A Si atom (bonded to 1 H at 1.46 Å and 3 O at 1.63 Å; bonded to the added H; 2.1 Å into the amorphous SiO2 from the Si0.75Ge0.25/SiO2 interface at the channel's lower face) at interstitial H (charge -1; 2.0 Å into the amorphous SiO2 from the Si0.75Ge0.25/SiO2 interface at the channel's lower face) in a stack of HfO2/SiO2 on Si0.75Ge0.25(001) strained to Si was studied in HSE06 (remark: one small model of the interface; the alloy is an ordered stand-in; atoms move off their sites), where its net charge on Si from ground-state IAO population analysis equals 1.55 e.